Computed values

DFT (r2SCAN) run on (101)-oriented orthorhombic Sc-Ru-Ga compound ScRuGa surface (space group No. 74), a half-occupied layer of Ga termination above Sc finished: m_loc of the uppermost Ru sites = 0.12 μB
r2SCAN+U+rVV10 run on (0001)-oriented CdCl2-type nickel iodide surface (space group No. 166), I termination above Ni finished: m_loc of the uppermost Ni sites = 1.52 μB